InSbSe4 in P2/m, temperature: 900, bands: hse06, doping: 20; Boltzmann transport at a constant relaxation time (r2SCAN's bands fitted to HSE06's, with spin-orbit coupling); CRTA Seebeck coefficient α at an n-type carrier density of 10²⁰ cm⁻³ and 900 K -121 μV/K; transport effective mass of electrons for n = 10²⁰ cm⁻³ at 900 K 0.49 mₑ; n-type N_v*K* at 900 K and a carrier density of 10²⁰ cm⁻³ 1.3; (S²σ)_max for electron doping (CRTA, τ = 10 fs, T = 900 K) 17.9 μW/(cm K²); maximum n-type power factor along the best axis at 900 K (τ = 10 fs) 27.9 μW/(cm K²); thermoelectric power factor (PF) anisotropy ratio, best/worst axis, with electron doping optimized for the best axis (T = 900 K) 2.9
CaMgZnAs2 in P3m1, temperature: 900, bands: hse06, doping: 20; Boltzmann transport at a constant relaxation time (r2SCAN's bands fitted to HSE06's, with spin-orbit coupling); CRTA Seebeck coefficient α at an n-type carrier density of 10²⁰ cm⁻³ and 900 K -276 μV/K; transport effective mass of electrons for n = 10²⁰ cm⁻³ at 900 K 0.34 mₑ; n-type N_v*K* at 900 K and a carrier density of 10²⁰ cm⁻³ 7.4; (S²σ)_max for electron doping (CRTA, τ = 10 fs, T = 900 K) 94.4 μW/(cm K²); maximum n-type power factor along the best axis at 900 K (τ = 10 fs) 131.6 μW/(cm K²); thermoelectric power factor (PF) anisotropy ratio, best/worst axis, with electron doping optimized for the best axis (T = 900 K) 6.6
Bi2MgTe4 in R-3m, temperature: 900, bands: hse06, doping: 20; Boltzmann transport at a constant relaxation time (r2SCAN's bands fitted to HSE06's, with spin-orbit coupling); CRTA Seebeck coefficient α at an n-type carrier density of 10²⁰ cm⁻³ and 900 K -155 μV/K; transport effective mass of electrons for n = 10²⁰ cm⁻³ at 900 K 0.45 mₑ; n-type N_v*K* at 900 K and a carrier density of 10²⁰ cm⁻³ 1.1; (S²σ)_max for electron doping (CRTA, τ = 10 fs, T = 900 K) 20.4 μW/(cm K²); maximum n-type power factor along the best axis at 900 K (τ = 10 fs) 28.1 μW/(cm K²); thermoelectric power factor (PF) anisotropy ratio, best/worst axis, with electron doping optimized for the best axis (T = 900 K) 5.3